Computed values

- scheelite-type BaMoO$_{4}$ (I4$_{1}$/a), (001) facet, thickness t = 6.3 Å: HISS calculated lowest direct band-gap energy E$_{dir}$ 6.416 eV [experimental value: bulk BaMoO4 (scheelite, I41/a): optical gap = 4.3 eV (powder, solid-state synthesis at 900 C, crystallite size 154 nm, UV-Vis absorption)]
- KLiS (P63/mmc), (11-20) surface, 4.2 Å film: r2SCAN+D3(BJ)-ATM calculated lowest direct band-gap energy E$_{dir}$ 2.565 eV
- monoclinic Li$_{2}$CaI$_{4}$ (C2/m), (110) facet, thickness t = 13.0 Å: LDA calculated lowest direct band-gap energy E$_{dir}$ 3.709 eV
- AuAsO4 (I-4): HSE06 calculated lowest direct band-gap energy E$_{dir}$ 3.979 eV
- monoclinic SrYAuSe$_{3}$ (P2$_{1}$/m), (010) facet, thickness t = 10.2 Å: GAM calculated lowest direct band-gap energy E$_{dir}$ 1.405 eV
- KRhSe2 (P-3m1): evGW0@r2SCAN calculated lowest direct band-gap energy E$_{dir}$ 1.776 eV
- LiSnAs (R-3m), (10-11) surface, 14.4 Å film: r2SCAN calculated lowest direct band-gap energy E$_{dir}$ 0.788 eV
- orthorhombic GaAsO$_{4}$ (C222$_{1}$): r2SCAN calculated lowest direct band-gap energy E$_{dir}$ 4.161 eV
- K2SCl4Br2 (I4/m), (101) surface, 5.7 Å film: HSE06 calculated lowest direct band-gap energy E$_{dir}$ 3.103 eV
- trigonal SrMg$_{2}$As$_{2}$ (P$\bar{3}$m1), (11$\bar{2}$0) facet, thickness t = 4.4 Å: LDA calculated lowest direct band-gap energy E$_{dir}$ 1.326 eV
- orthorhombic Ga$_{5}$NPAs$_{3}$ (Imm2), (100) facet, thickness t = 7.6 Å: HSE06 calculated lowest direct band-gap energy E$_{dir}$ 0.875 eV
- FrNbF6 (R-3), (11-20) surface, 12.2 Å film: HSEsol calculated lowest direct band-gap energy E$_{dir}$ 7.417 eV
- rhombohedral CsRb$_{3}$Au$_{4}$ (R$\bar{3}$m): HISS calculated lowest direct band-gap energy E$_{dir}$ 1.970 eV, hole conductivity effective mass (directional harmonic mean) 0.173 mₑ
- orthorhombic Ag$_{2}$GeS$_{2}$Se (Cmc2$_{1}$), (110) facet, thickness t = 6.0 Å: r2SCAN calculated lowest direct band-gap energy E$_{dir}$ 2.084 eV
- monoclinic Sn$_{3}$Ge$_{2}$Si (Cm), (010) facet, H-terminated 6.4 Å slab: HSE06 calculated lowest direct band-gap energy E$_{dir}$ 2.184 eV
- monoclinic CsCdInP$_{2}$ (C2/m): sX-LDA calculated lowest direct band-gap energy E$_{dir}$ 0.851 eV
- RbKBi2O4 (C2): HISS+SOC calculated lowest direct band-gap energy E$_{dir}$ 3.379 eV, hole conductivity effective mass (directional harmonic mean) 1.656 mₑ
- GaAl3As2Sb2 (P3m1), (11-20) surface, 8.3 Å film: HSE06 calculated lowest direct band-gap energy E$_{dir}$ 2.007 eV
- trigonal SrZn$_{2}$F$_{6}$ (P$\bar{3}$1m), (11$\bar{2}$0) facet, thickness t = 8.0 Å: HSE06 calculated lowest direct band-gap energy E$_{dir}$ 6.693 eV
- hexagonal LiBa$_{2}$CuP$_{2}$ (P$\bar{6}$m2), (11$\bar{2}$0) facet, thickness t = 8.6 Å: HISS calculated lowest direct band-gap energy E$_{dir}$ 1.653 eV
- CsOsNO3 (Pnma), (010) surface, 10.9 Å film: MGGAC calculated lowest direct band-gap energy E$_{dir}$ 3.386 eV
- tetragonal FrLiMgTe$_{2}$ (I$\bar{4}$m2), (100) facet, thickness t = 13.9 Å: HISS calculated lowest direct band-gap energy E$_{dir}$ 2.865 eV
- trigonal Si$_{5}$C$_{3}$ (P3m1), (11$\bar{2}$0) facet, thickness t = 6.3 Å: HSE06 calculated lowest direct band-gap energy E$_{dir}$ 0.270 eV
- trigonal Ca$_{3}$STe$_{2}$ (P$\bar{3}$m1), (11$\bar{2}$0) facet, thickness t = 8.6 Å: LDA calculated lowest direct band-gap energy E$_{dir}$ 1.850 eV